Computed values

Task: estimate the ωB97M-V/SMD//B3LYP-D4 with no outer waters result for aqueous [Ru(C5H7O2)2(H2O)2]⁺ (octahedral, doublet, ligand bound by 4 carbonyl O; ligand, in any protonation state: acetylacetonate).
Answer: lowest Wiberg bond order from Ru to the ligand's carbonyl O 0.43, highest Wiberg bond order from Ru to the ligand's carbonyl O 0.50 and Wiberg bond order from Ru to water 0.29